Simulation summary

compound	case	functional	mean bond length from Y to F [Å]	number of hydrogen bonds donated to the outer waters	number of hydrogen bonds accepted from the outer waters
[YF6]³⁻ in aqueous solution	oct., spin mult. 1	B3LYP-D4/C-PCM with 12 explicit outer waters	2.210	0.00	12